PET-MAD-S 1.6 (machine-learned potential) run on Sr2PtH6 (Cmce), (110) surface, 5.1 Å film finished: surface energy = 0.69 J/m2
PET-OMat-S (machine-learned potential) run on intermetallic TiAu₉ (010) (C2/m), 8.0 Å slab finished: surface energy = 1.06 J/m2